First-principles data

## Rb3Hg4Bi2 [C2/m]
r2SCAN+rVV10 results
excess of the states just below the Fermi level over those just above: -10.4 %
density of states on the side that has fewer: 0.10 per eV per atom

## Sc4SeS3 [Cmmm]
DFT (r2SCAN) results
excess of the states just below the Fermi level over those just above: -8 %
density of states on the side that has fewer: 0.45 per eV per atom

## HgSnBi2 [P4/mmm]
r2SCAN+rVV10 results
excess of the states just below the Fermi level over those just above: -1.7 %
density of states on the side that has fewer: 0.46 per eV per atom